Within r2SCAN meta-GGA, an O atom (bonded to 2 In and 1 Ga; to 2 In, 1 Ga and 1 Zn without the defect; 2.63 Å from the defect) at an O vacancy (charge 0; the missing O was bonded to 2 Ga and 1 Zn; nearest metals In at 2.1 Å, Zn at 2.1 Å, Ga at 2.2 Å, Ga at 2.9 Å and In at 3.2 Å) in non-crystalline InGaZnO₄ (remark: such values missed their lab check; a learned potential made the glass) is found to have a C_Q(¹⁷O) of 4.17 MHz and an EFG asymmetry parameter η of 0.19.